amorphous In-Zn oxide (In:Zn = 1:2), O atom (bonded to 1 In and 2 Zn; to 2 In and 2 Zn without the defect; 3.87 Å from the defect) at interstitial H (charge +1; as a hydroxyl; nearest metals Zn at 2.4 Å, Zn at 2.6 Å, Zn at 2.6 Å, In at 2.7 Å and In at 2.8 Å)
functional: r2SCAN
remark: not checked against measurements; a learned potential made the glass; without the cell's charged background, about 0.2 eV higher per unit of positive charge; with the core hole its sign may differ
initial-state O 1s core-level binding energy shift relative to the O average in the defect-free film: 0.32 eV
initial-state chemical shift of the O 1s XPS binding energy from the same atom's defect-free value: -0.05 eV

a-InZnO (In:Zn = 1:1), O atom (bonded to 4 Zn; 2.42 Å from the defect) at interstitial H (charge -1; as H on metal; nearest metals In at 1.8 Å, Zn at 1.9 Å, In at 2.5 Å, In at 2.8 Å and Zn at 2.8 Å)
functional: r2SCAN
remark: not checked against measurements; a learned potential made the glass; usually not the lowest form at this charge; without the cell's charged background, about 0.2 eV higher per unit of positive charge; with the core hole its sign may differ
initial-state O 1s core-level binding energy shift relative to the O average in the defect-free film: -0.07 eV
initial-state chemical shift of the O 1s XPS binding energy from the same atom's defect-free value: 0.17 eV

amorphous 3:2:1 indium-gallium-zinc oxide, O atom (bonded to 1 In and 2 Ga; 3.66 Å from the defect) at an O vacancy (charge 0; the missing O was bonded to 2 In and 1 Ga; nearest metals In at 1.8 Å, In at 2.3 Å, Ga at 2.6 Å, Ga at 3.0 Å and Ga at 3.3 Å)
functional: r2SCAN
remark: not checked against measurements; a learned potential made the glass; it may ionize in a larger cell; with the core hole its sign may differ
initial-state O 1s core-level binding energy shift relative to the O average in the defect-free film: -0.27 eV
initial-state chemical shift of the O 1s XPS binding energy from the same atom's defect-free value: -0.34 eV

amorphous 2:1:2 indium-gallium-zinc oxide, O atom (bonded to 2 In and 1 Zn; 2.39 Å from the defect) at interstitial H (charge -1; as H on metal; nearest metals Zn at 1.7 Å, In at 1.8 Å, In at 2.4 Å, In at 3.1 Å and Zn at 3.6 Å)
functional: r2SCAN
remark: not checked against measurements; a learned potential made the glass; usually not the lowest form at this charge; without the cell's charged background, about 0.2 eV higher per unit of positive charge; with the core hole its sign may differ
initial-state O 1s core-level binding energy shift relative to the O average in the defect-free film: -0.75 eV
initial-state chemical shift of the O 1s XPS binding energy from the same atom's defect-free value: -0.11 eV

amorphous InGaZnO4 (cooled at 270 K/ps), O atom (bonded to 1 In and 2 Ga; to 2 In and 1 Ga without the defect; 2.70 Å from the defect) at interstitial H (charge -1; as a hydroxyl; nearest metals Zn at 2.4 Å, Ga at 2.4 Å, Ga at 2.8 Å, Ga at 3.4 Å and Ga at 3.6 Å)
functional: r2SCAN
remark: not checked against measurements; a learned potential made the glass; metals trap two of the electrons, and in HSE06 such forms are almost never as stable as charge +1; includes a lasting rearrangement of the glass; without the cell's charged background, about 0.2 eV higher per unit of positive charge; with the core hole its sign may differ
initial-state O 1s core-level binding energy shift relative to the O average in the defect-free film: -0.51 eV
initial-state chemical shift of the O 1s XPS binding energy from the same atom's defect-free value: -0.48 eV

a-Ga$_{2}$O$_{3}$, O atom (neighbours Ga at 1.77 Å (which has 4 O), Ga at 1.94 Å (3 O), Ga at 1.95 Å (6 O); 3.23 Å from the defect) at an O vacancy (charge 0; the missing O was bonded to 3 Ga; nearest metals Ga at 1.7 Å, Ga at 1.9 Å, Ga at 3.1 Å, Ga at 3.2 Å and Ga at 3.7 Å)
functional: r2SCAN
remark: not checked against measurements; a learned potential made the glass; includes a lasting rearrangement of the glass; with the core hole its sign may differ
initial-state O 1s core-level binding energy shift relative to the O average in the defect-free film: -0.77 eV
initial-state chemical shift of the O 1s XPS binding energy from the same atom's defect-free value: -0.75 eV

a-GaZnO (Ga:Zn = 1:5), O atom (bonded to 1 Ga and 2 Zn; 3.98 Å from the defect) at interstitial H (charge +1; as a hydroxyl; nearest metals Zn at 2.6 Å, Zn at 2.7 Å, Zn at 2.8 Å, Zn at 3.0 Å and Zn at 3.0 Å)
functional: r2SCAN
remark: not checked against measurements; a learned potential made the glass; includes a lasting rearrangement of the glass; without the cell's charged background, about 0.2 eV higher per unit of positive charge; with the core hole its sign may differ
initial-state O 1s core-level binding energy shift relative to the O average in the defect-free film: -0.24 eV
initial-state chemical shift of the O 1s XPS binding energy from the same atom's defect-free value: -0.04 eV

amorphous In-Ga-Zn oxide (In:Ga:Zn = 5:1:3), O atom (bonded to 1 In, 1 Ga and 2 Zn; 3.10 Å from the defect) at an O vacancy holding two H (charge 0; as two H on metals; the missing O was bonded to 3 In and 1 Ga; nearest metals Ga at 1.9 Å, In at 2.3 Å, In at 2.3 Å, In at 2.4 Å and In at 3.5 Å)
functional: r2SCAN
remark: not checked against measurements; a learned potential made the glass; with the core hole its sign may differ
initial-state O 1s core-level binding energy shift relative to the O average in the defect-free film: 0.28 eV
initial-state chemical shift of the O 1s XPS binding energy from the same atom's defect-free value: -0.10 eV

a-InGaO (In:Ga = 3:1), O atom (bonded to 3 In; 2.58 Å from the defect) at interstitial H (charge -1; as H on metal; nearest metals In at 1.8 Å, In at 1.9 Å, Ga at 3.1 Å, In at 3.2 Å and In at 3.4 Å)
functional: r2SCAN
remark: not checked against measurements; a learned potential made the glass; usually not the lowest form at this charge; includes a lasting rearrangement of the glass; without the cell's charged background, about 0.2 eV higher per unit of positive charge; with the core hole its sign may differ
initial-state O 1s core-level binding energy shift relative to the O average in the defect-free film: -0.57 eV
initial-state chemical shift of the O 1s XPS binding energy from the same atom's defect-free value: -0.64 eV

amorphous 1:3:2 indium-gallium-zinc oxide, O atom (bonded to 1 In and 2 Ga; 3.49 Å from the defect) at an O vacancy (charge +2; the missing O was bonded to 1 In and 2 Ga; nearest metals Ga at 2.2 Å, In at 2.6 Å, Ga at 3.0 Å, Zn at 3.4 Å and In at 3.5 Å)
functional: r2SCAN
remark: not checked against measurements; a learned potential made the glass; includes a lasting rearrangement of the glass; without the cell's charged background, about 0.2 eV higher per unit of positive charge; with the core hole its sign may differ
initial-state O 1s core-level binding energy shift relative to the O average in the defect-free film: 0.13 eV
initial-state chemical shift of the O 1s XPS binding energy from the same atom's defect-free value: -0.11 eV

a-InZnO (In:Zn = 5:1), O atom (bonded to 4 In; 3.72 Å from the defect) at interstitial H (charge +1; as a hydroxyl; nearest metals In at 2.6 Å, In at 2.7 Å, In at 2.7 Å, In at 2.8 Å and In at 3.0 Å)
functional: r2SCAN
remark: not checked against measurements; a learned potential made the glass; without the cell's charged background, about 0.2 eV higher per unit of positive charge; with the core hole its sign may differ
initial-state O 1s core-level binding energy shift relative to the O average in the defect-free film: 0.11 eV
initial-state chemical shift of the O 1s XPS binding energy from the same atom's defect-free value: 0.16 eV

a-In$_{2}$O$_{3}$, O atom (of a hydroxyl; neighbours In at 2.13 Å (which has 6 O), In at 2.29 Å (6 O), In at 2.36 Å (6 O); H at 0.997 Å; 1.0 Å from the defect) at interstitial H (charge -1; as a hydroxyl; nearest metals In at 2.6 Å, In at 2.7 Å, In at 2.8 Å, In at 2.9 Å and In at 2.9 Å)
functional: r2SCAN
remark: not checked against measurements; a learned potential made the glass; it may ionize in a larger cell; metals trap two of the electrons, and in HSE06 such forms are almost never as stable as charge +1; includes a lasting rearrangement of the glass; without the cell's charged background, about 0.2 eV higher per unit of positive charge; with the core hole its sign may differ
initial-state O 1s core-level binding energy shift relative to the O average in the defect-free film: 0.80 eV
initial-state chemical shift of the O 1s XPS binding energy from the same atom's defect-free value: 0.61 eV

amorphous In-Ga-Zn oxide (In:Ga:Zn = 1:3:6), O atom (bonded to 1 Ga and 2 Zn; 3.87 Å from the defect) at interstitial H (charge +1; as a hydroxyl; nearest metals Ga at 2.4 Å, Zn at 2.4 Å, Zn at 2.6 Å, Ga at 3.2 Å and Zn at 3.4 Å)
functional: r2SCAN
remark: not checked against measurements; a learned potential made the glass; without the cell's charged background, about 0.2 eV higher per unit of positive charge; with the core hole its sign may differ
initial-state O 1s core-level binding energy shift relative to the O average in the defect-free film: -0.08 eV
initial-state chemical shift of the O 1s XPS binding energy from the same atom's defect-free value: 0.01 eV

amorphous 2:1:1 indium-gallium-zinc oxide, O atom (bonded to 3 In and 1 Ga; 3.28 Å from the defect) at an O vacancy (charge 0; the missing O was bonded to 1 In, 1 Ga and 1 Zn; nearest metals Zn at 1.5 Å, Ga at 1.7 Å, In at 2.1 Å, Ga at 2.9 Å and Zn at 3.5 Å)
functional: r2SCAN
remark: not checked against measurements; a learned potential made the glass; with the core hole its sign may differ
initial-state O 1s core-level binding energy shift relative to the O average in the defect-free film: 0.22 eV
initial-state chemical shift of the O 1s XPS binding energy from the same atom's defect-free value: -0.01 eV

a-GaZnO (Ga:Zn = 1:1), O atom (bonded to 3 Ga; 3.63 Å from the defect) at interstitial H (charge -1; as H on metal; nearest metals Zn at 1.7 Å, Zn at 1.8 Å, Ga at 2.5 Å, Zn at 3.1 Å and Ga at 3.3 Å)
functional: r2SCAN
remark: not checked against measurements; a learned potential made the glass; usually not the lowest form at this charge; without the cell's charged background, about 0.2 eV higher per unit of positive charge; with the core hole its sign may differ
initial-state O 1s core-level binding energy shift relative to the O average in the defect-free film: -0.43 eV
initial-state chemical shift of the O 1s XPS binding energy from the same atom's defect-free value: 0.01 eV

amorphous 4:1:1 indium-gallium-zinc oxide, O atom (bonded to 2 In and 2 Zn; 2.85 Å from the defect) at an O vacancy holding one H (charge -1; as H on metal; the missing O was bonded to 3 In and 1 Zn; nearest metals Ga at 1.7 Å, In at 1.7 Å, In at 2.5 Å, In at 2.9 Å and Zn at 3.2 Å)
functional: r2SCAN
remark: not checked against measurements; a learned potential made the glass; metals trap two of the electrons, and in HSE06 such forms are almost never as stable as charge +1; without the cell's charged background, about 0.2 eV higher per unit of positive charge; with the core hole its sign may differ
initial-state O 1s core-level binding energy shift relative to the O average in the defect-free film: -0.24 eV
initial-state chemical shift of the O 1s XPS binding energy from the same atom's defect-free value: -0.07 eV

amorphous 1:4:1 indium-gallium-zinc oxide, O atom (bonded to 3 Ga; 3.81 Å from the defect) at interstitial H (charge -1; as a hydroxyl; nearest metals Ga at 2.4 Å, Zn at 2.5 Å, Zn at 2.5 Å, Ga at 2.8 Å and In at 3.0 Å)
functional: r2SCAN
remark: not checked against measurements; a learned potential made the glass; it may ionize in a larger cell; metals trap two of the electrons, and in HSE06 such forms are almost never as stable as charge +1; without the cell's charged background, about 0.2 eV higher per unit of positive charge; with the core hole its sign may differ
initial-state O 1s core-level binding energy shift relative to the O average in the defect-free film: 0.23 eV
initial-state chemical shift of the O 1s XPS binding energy from the same atom's defect-free value: 0.00 eV

a-GaZnO (Ga:Zn = 2:1), O atom (bonded to 2 Ga and 1 Zn; 3.17 Å from the defect) at interstitial H (charge +1; as a hydroxyl; nearest metals Zn at 2.2 Å, Zn at 2.4 Å, Zn at 2.5 Å, Ga at 2.7 Å and Zn at 2.9 Å)
functional: r2SCAN
remark: not checked against measurements; a learned potential made the glass; without the cell's charged background, about 0.2 eV higher per unit of positive charge; with the core hole its sign may differ
initial-state O 1s core-level binding energy shift relative to the O average in the defect-free film: 0.35 eV
initial-state chemical shift of the O 1s XPS binding energy from the same atom's defect-free value: 0.16 eV

amorphous 3:1:2 indium-gallium-zinc oxide, O atom (neighbours Zn at 1.98 Å (which has 5 O), In at 2.06 Å (5 O), In at 2.18 Å (5 O); 3.78 Å from the defect) at an O vacancy holding one H (charge -1; as H on metal; the missing O was bonded to 3 In; nearest metals In at 1.5 Å, In at 2.2 Å, Ga at 2.5 Å, In at 2.7 Å and In at 3.5 Å)
functional: r2SCAN
remark: not checked against measurements; a learned potential made the glass; it may ionize in a larger cell; metals trap two of the electrons, and in HSE06 such forms are almost never as stable as charge +1; includes a lasting rearrangement of the glass; without the cell's charged background, about 0.2 eV higher per unit of positive charge; with the core hole its sign may differ
initial-state O 1s core-level binding energy shift relative to the O average in the defect-free film: -0.70 eV
initial-state chemical shift of the O 1s XPS binding energy from the same atom's defect-free value: -0.62 eV

amorphous 1:1:4 indium-gallium-zinc oxide, O atom (bonded to 4 Zn; 3.05 Å from the defect) at an O vacancy (charge +2; the missing O was bonded to 4 Zn; nearest metals Zn at 2.0 Å, Zn at 2.1 Å, Zn at 2.2 Å, Zn at 2.8 Å and Zn at 3.3 Å)
functional: r2SCAN
remark: not checked against measurements; a learned potential made the glass; without the cell's charged background, about 0.2 eV higher per unit of positive charge; with the core hole its sign may differ
initial-state O 1s core-level binding energy shift relative to the O average in the defect-free film: -0.06 eV
initial-state chemical shift of the O 1s XPS binding energy from the same atom's defect-free value: 0.24 eV

a-InZnO (In:Zn = 1:3), O atom (bonded to 4 In; 3.55 Å from the defect) at interstitial H (charge +1; as a hydroxyl; nearest metals Zn at 2.1 Å, Zn at 2.4 Å, In at 2.6 Å, In at 2.7 Å and Zn at 2.7 Å)
functional: r2SCAN
remark: not checked against measurements; a learned potential made the glass; includes a lasting rearrangement of the glass; without the cell's charged background, about 0.2 eV higher per unit of positive charge; with the core hole its sign may differ
initial-state O 1s core-level binding energy shift relative to the O average in the defect-free film: -0.04 eV
initial-state chemical shift of the O 1s XPS binding energy from the same atom's defect-free value: -0.12 eV

amorphous 3:1:1 indium-gallium-zinc oxide, O atom (bonded to 2 In, 1 Ga and 1 Zn; 3.16 Å from the defect) at interstitial H (charge -1; as a hydroxyl; nearest metals Zn at 2.5 Å, Ga at 2.5 Å, Zn at 2.5 Å, In at 2.6 Å and In at 2.8 Å)
functional: r2SCAN
remark: not checked against measurements; a learned potential made the glass; it may ionize in a larger cell; metals trap two of the electrons, and in HSE06 such forms are almost never as stable as charge +1; includes a lasting rearrangement of the glass; without the cell's charged background, about 0.2 eV higher per unit of positive charge; with the core hole its sign may differ
initial-state O 1s core-level binding energy shift relative to the O average in the defect-free film: 0.59 eV
initial-state chemical shift of the O 1s XPS binding energy from the same atom's defect-free value: 0.41 eV

amorphous 5:1:6 indium-gallium-zinc oxide, O atom (bonded to 2 In and 2 Zn; 3.76 Å from the defect) at an O vacancy holding one H (charge +1; as H on metal; the missing O was bonded to 2 In and 2 Zn; nearest metals Zn at 1.9 Å, In at 2.0 Å, In at 2.2 Å, Zn at 2.4 Å and Zn at 3.0 Å)
functional: r2SCAN
remark: not checked against measurements; a learned potential made the glass; without the cell's charged background, about 0.2 eV higher per unit of positive charge; with the core hole its sign may differ
initial-state O 1s core-level binding energy shift relative to the O average in the defect-free film: 0.13 eV
initial-state chemical shift of the O 1s XPS binding energy from the same atom's defect-free value: -0.02 eV

a-InGaO (In:Ga = 1:5), O atom (bonded to 3 Ga; to 1 In and 3 Ga without the defect; 3.00 Å from the defect) at an O vacancy holding one H (charge -1; as H on metal; the missing O was bonded to 3 Ga; nearest metals Ga at 1.8 Å, Ga at 1.9 Å, Ga at 2.2 Å, Ga at 3.3 Å and Ga at 3.9 Å)
functional: r2SCAN
remark: not checked against measurements; a learned potential made the glass; metals trap two of the electrons, and in HSE06 such forms are almost never as stable as charge +1; without the cell's charged background, about 0.2 eV higher per unit of positive charge; with the core hole its sign may differ
initial-state O 1s core-level binding energy shift relative to the O average in the defect-free film: -0.69 eV
initial-state chemical shift of the O 1s XPS binding energy from the same atom's defect-free value: -0.34 eV

amorphous 2:2:1 indium-gallium-zinc oxide, O atom (of a hydroxyl; neighbours Zn at 1.91 Å (which has 4 O), Ga at 1.98 Å (5 O), Zn at 2.46 Å (5 O); H at 0.995 Å; 1.0 Å from the defect) at interstitial H (charge -1; as a hydroxyl; nearest metals Zn at 2.3 Å, Zn at 2.4 Å, Ga at 2.7 Å, Zn at 2.7 Å and Ga at 2.7 Å)
functional: r2SCAN
remark: not checked against measurements; a learned potential made the glass; the structure isn't a minimum in HSE06; metals trap two of the electrons, and in HSE06 such forms are almost never as stable as charge +1; without the cell's charged background, about 0.2 eV higher per unit of positive charge; with the core hole its sign may differ
initial-state O 1s core-level binding energy shift relative to the O average in the defect-free film: -0.02 eV
initial-state chemical shift of the O 1s XPS binding energy from the same atom's defect-free value: 0.32 eV

amorphous In-Ga-Zn oxide (In:Ga:Zn = 1:2:1), O atom (bonded to 1 In and 2 Ga; 2.85 Å from the defect) at interstitial H (charge -1; as H on metal; nearest metals Zn at 1.8 Å, In at 1.9 Å, Zn at 2.8 Å, Ga at 3.0 Å and Zn at 3.2 Å)
functional: r2SCAN
remark: not checked against measurements; a learned potential made the glass; usually not the lowest form at this charge; includes a lasting rearrangement of the glass; without the cell's charged background, about 0.2 eV higher per unit of positive charge; with the core hole its sign may differ
initial-state O 1s core-level binding energy shift relative to the O average in the defect-free film: -0.15 eV
initial-state chemical shift of the O 1s XPS binding energy from the same atom's defect-free value: -0.33 eV

amorphous In-Ga-Zn oxide (In:Ga:Zn = 2:1:3), O atom (bonded to 1 In and 3 Zn; 3.98 Å from the defect) at interstitial H (charge -1; as H on metal; nearest metals Zn at 1.7 Å, In at 2.0 Å, Zn at 3.0 Å, In at 3.0 Å and Zn at 3.5 Å)
functional: r2SCAN
remark: not checked against measurements; a learned potential made the glass; usually not the lowest form at this charge; without the cell's charged background, about 0.2 eV higher per unit of positive charge; with the core hole its sign may differ
initial-state O 1s core-level binding energy shift relative to the O average in the defect-free film: 0.22 eV
initial-state chemical shift of the O 1s XPS binding energy from the same atom's defect-free value: -0.07 eV

amorphous 10:1:1 indium-gallium-zinc oxide, O atom (bonded to 4 In; 3.23 Å from the defect) at an O vacancy (charge 0; the missing O was bonded to 3 In; nearest metals In at 1.9 Å, In at 2.0 Å, In at 2.3 Å, In at 3.5 Å and In at 3.8 Å)
functional: r2SCAN
remark: not checked against measurements; a learned potential made the glass; it may ionize in a larger cell; with the core hole its sign may differ
initial-state O 1s core-level binding energy shift relative to the O average in the defect-free film: -0.10 eV
initial-state chemical shift of the O 1s XPS binding energy from the same atom's defect-free value: -0.06 eV

amorphous In-Ga-Zn oxide (In:Ga:Zn = 1:1:2), O atom (bonded to 2 In, 1 Ga and 1 Zn; 3.78 Å from the defect) at interstitial H (charge -1; as H on metal; nearest metals Zn at 1.8 Å, In at 1.9 Å, Zn at 2.9 Å, Ga at 3.0 Å and Zn at 3.2 Å)
functional: r2SCAN
remark: not checked against measurements; a learned potential made the glass; usually not the lowest form at this charge; without the cell's charged background, about 0.2 eV higher per unit of positive charge; with the core hole its sign may differ
initial-state O 1s core-level binding energy shift relative to the O average in the defect-free film: -0.76 eV
initial-state chemical shift of the O 1s XPS binding energy from the same atom's defect-free value: -0.17 eV